Calculated properties

CaCu5-type YFe5 (space group P6/mmm) / r2SCAN meta-GGA / E(lowest non-FM order) − E(FM): 163 meV per magnetic atom
ThBiPo (space group P4/nmm) / r2SCAN+rVV10 / formation energy: -0.74 eV per atom
In2Si2O7 (space group C2/m) / r2SCAN meta-GGA / effective mass of electrons: 0.39 m₀
NiAuZn (space group #99) / r2SCAN meta-GGA / mass per unit volume: 13.02 g cm⁻³ / cohesive energy: 3.32 eV per atom / DOS at the Fermi level: 0.38 per eV per atom
Y$_3$CI$_4$ (space group #12) / r2SCAN+rVV10, from the Fermi surface / ⟨ħω_p⟩: 1.64 eV
AgI (space group P63/mmc) / r2SCAN+rVV10 / lowest optical phonon frequency: 22 cm-1 / highest phonon frequency at Γ with the non-analytical term correction: 109 cm-1 / in-phase vibration frequency of Ag and its periodic replicas: 62 cm-1
Sr$_6$Hg$_4$Si (space group #123) / r2SCAN meta-GGA / mass per unit volume: 6.25 g cm⁻³ / energy above the convex hull of competing phases: 40 meV per atom / cohesive energy: 2.08 eV per atom / DOS at the Fermi level: 0.57 per eV per atom
L12 Pt$_3$Al / r2SCAN meta-GGA / mass per unit volume: 17.28 g cm⁻³ / energy above the convex hull of competing phases: 17 meV per atom / cohesive energy: 5.88 eV per atom / DOS at the Fermi level: 0.69 per eV per atom [measured: Pt3Al (phase not stated): density = 17.453 g/cm³ (X-ray)]
half-Heusler NbCoSb (space group F-43m) / r2SCAN meta-GGA / average volume per atom: 17.5 Å³ per atom
LiMgAsO$_4$ (space group #62) / r2SCAN+rVV10 / mean refractive index change per unit pressure: 2.37 10⁻³ per GPa / stress-optical constant C$_{max}$: 2.22 per TPa / maximum acousto-optical figure of merit n⁶p²/(ρv³) for longitudinal sound waves: 0.50 10⁻¹⁵ s³/kg / maximum Brillouin figure of merit n⁷p²/(ρv): 35.7 10⁻⁹ m² s/kg
Cu$_2$SiTe$_2$S (space group #9) / r2SCAN+rVV10 / mass per unit volume: 5.46 g cm⁻³ / energy above the convex hull of competing phases: 97 meV per atom / cohesive energy: 3.70 eV per atom
Rb3TeF (space group Pm-3m) / HSE06 hybrid DFT / theoretical E$_g$ (direct): 3.03 eV
ZnGa$_2$S$_4$ (zinc thiogallate) (space group #111) / r2SCAN meta-GGA / net spin moment: 0.00 μB per atom
ArAs$_2$ (space group #194) / r2SCAN+D4 / electron DOS mass: 2.10 m₀ / closest approach in energy of the next band to the lowest conduction band in the vicinity of the CBM: 0.00 eV / m*$_e$ along the lightest axis: 0.23 m₀ / m*$_e$ along the heaviest axis: 4.47 m₀ / CB to CB+1 separation ΔE at the CBM k-point: 0.08 eV / valence-band DOS effective mass: 2.03 m₀
ThBiSb (space group #62) / r2SCAN meta-GGA / mass per unit volume: 9.98 g cm⁻³ / energy above the convex hull of competing phases: 26 meV per atom / cohesive energy: 4.39 eV per atom / DOS at the Fermi level: 0.11 per eV per atom
V$_2$CoB (space group #63) / DFT (PBEsol) / average volume per atom: 10.3 Å³ per atom
PaRhP (space group P63/mmc) / r2SCAN meta-GGA / average volume per atom: 18.3 Å³ per atom
NaLiZnCl4 (space group Pc) / r2SCAN+rVV10 / static ε$_r$: 4.4
Ca$_3$LaPd$_4$ (space group #229) / r2SCAN, quasi-harmonic to first order / α$_V$/3 at 300 K (r2SCAN): 18.3 10⁻⁶/K / r2SCAN Grüneisen parameter γ at 300 K: 1.92 / constant-volume thermal pressure coefficient at 300 K from the r2SCAN functional: 3.49 MPa/K
BiSeBr (bismuth selenobromide) (space group #62) / r2SCAN+rVV10 / lowest optical phonon frequency: 23 cm-1 / highest phonon frequency at Γ with the non-analytical term correction: 196 cm-1
CsPd$_2$H (space group #227) / DFT (PBEsol) / theoretical E$_g$ (direct): 1.10 eV
Zr5Pb3P (space group P63/mcm) / a learned potential, quasi-harmonic to first order, on a structure that the potential relaxed and DFT didn't / direction-averaged linear CTE at 300 K (MLIP): 9.1 10⁻⁶/K / average coefficient of linear thermal expansion between 300 and 1000 K from a machine-learned interatomic potential: 9.4 10⁻⁶/K / Grüneisen γ (300 K, ML potential): 1.65 / thermal pressure coefficient at 300 K from a machine-learning potential: 3.02 MPa/K / α$_a$(300 K) from a machine-learned interatomic potential: 7.4 10⁻⁶/K / α$_b$ (300 K, MLIP): 7.4 10⁻⁶/K
Cu$_2$ZnSiTe$_4$ (space group #82) / HSE06 hybrid DFT / theoretical band-gap energy: 1.27 eV [measured: Cu2ZnSiTe4 (stannite, I-42m): band gap = 1.47 eV (300 K, direct)]
SrRhIO$_6$ (space group #149) / r2SCAN, of the electrons alone / birefringence Δn: 0.495 / real part of the refractive index: 2.097